Calculations on Ga1 Mg2 Ru1 (space group P6₃/mmc, no. 194) with PET-OMAD-S (machine-learned potential) yield a minimum optical phonon frequency ω_min at the Γ point (imaginary modes negative) of 82.97 cm-1.
With RPA@r²SCAN, we obtain for Mn1 Ru1 V6 (space group P4/mmm, no. 123) a formation energy from the elements of -0.22 eV per atom.